{"formula": "sodium silver osmium chloride (Na2AgOsCl8)", "sg": "P2/m, No. 10", "xc": "r²SCAN+rVV10", "computed band-gap energy [eV]": 0.14}
{"formula": "intermetallic La2Pd2Ag", "sg": "P4/mbm, No. 127", "xc": "DFT-r2SCAN", "computed band-gap energy [eV]": 0.00}
{"formula": "C7H15NO4", "sg": "P21, No. 4", "xc": "DFT-HSE06", "computed band-gap energy [eV]": 7.22}
{"formula": "potassium magnesium cadmium arsenide (K2MgCdAs2)", "sg": "P-4m2, No. 115", "xc": "r²SCAN+rVV10", "computed band-gap energy [eV]": 1.03}
{"formula": "sodium plutonium bromide (NaPu2Br6)", "sg": "R3, No. 146", "xc": "DFT-HSE06", "computed band-gap energy [eV]": 0.93}
{"formula": "intermetallic Ca2Cu5Au5", "sg": "Pmmm, No. 47", "xc": "DFT-r2SCAN", "computed band-gap energy [eV]": 0.00}
{"formula": "calcium scandium rhodium oxide (Ca2ScRhO6)", "sg": "P21/c, No. 14", "xc": "DFT-HSE06", "computed band-gap energy [eV]": 0.49}
{"formula": "lithium promethium osmium oxide (LiPm2OsO6)", "sg": "P21/c, No. 14", "xc": "DFT-r2SCAN", "remark": "4f levels left out", "computed band-gap energy [eV]": 1.21}